Calculated properties

We ran CCSD(T)//ωB97X-D3(BJ) on Al(C2H5)2(CH3O) + CH3OH → Al(C2H5)(CH3O)2 + C2H6 (gas-phase protonolysis) (remark: the same calculation in ωB97M-V missed its lab check on activation energies) and found that its Δ‡H at 298 K (singlet PES, referenced to separated reactants) is -16.9 kJ/mol.